reaction Mo(CH3NCH2)(N(CH3)2)3* → Mo(N(CH3)2)3* + CH3NCH2* on Mo(321)
functional: rev-vdW-DF2
remark: this method missed its lab check
activation energy (Ea) relative to the adsorbed reactant state: 0.32 eV

Ru(C2H5)Cl(CO)3* → Ru(C2H4)Cl(CO)3* + H* on Ru(0001)
functional: optB88-vdW//rev-vdW-DF2
remark: the same calculation in rev-vdW-DF2 missed its lab check; a ligand is bound by another atom than usual; further bonds break past the saddle
activation energy (Ea) relative to the adsorbed reactant state: 1.17 eV

HCOO* → CO2* + H* on Ir(211)
functional: rev-vdW-DF2
remark: this method missed its lab check; a much lower path may exist
activation energy (Ea) relative to the adsorbed reactant state: 1.13 eV

reaction Rh(C2H4)2(Cp)* → Rh(C2H4)(Cp)* + C2H4* on Rh(111) precovered with 3.8 NH per nm², A = 1.57 nm²
functional: RPBE//rev-vdW-DF2
remark: only an estimate, as no saddle converged; the reactant is unbound in this method, so this means little
activation energy (Ea) relative to the adsorbed reactant state: 0.99 eV

SiHCl2(a) → SiHCl(a) + Cl(a) on the Si-terminated (111) face of TiSi2, Strukturbericht C54
functional: r²SCAN+rVV10//rev-vdW-DF2
remark: the same calculation in rev-vdW-DF2 missed its lab check
activation energy (Ea) relative to the adsorbed reactant state: 0.20 eV

elementary step SiI2* → SiI* + I* at the Ni/Si-terminated (111) surface of NiSi
functional: rev-vdW-DF2
remark: this method missed its lab check; the surface itself rearranges; a bond is so stretched that an adsorbate may be little more than its pieces; the saddle has no imaginary mode on a rigid slab; the barrier may be too low, as DFT didn't follow the whole path
activation energy (Ea) relative to the adsorbed reactant state: 0.03 eV